DFT results

- fcc Co: PBE lattice constant a 3.516 Å, density 9.006 g/cm³, mean distance to the nearest neighbour 2.486 Å, mean distance from Co to its 12 nearest neighbours 2.486 Å [expt.: a = 3.552 Å (β, fcc, 298 K), density 8.8 g/cm³ (fcc, 298 K)]
- CaF2-type CoSi2, point defect Si_i[0], 24-atom cell: PBE density of states within about 0.4 eV of the Fermi level 0.213 states/eV per atom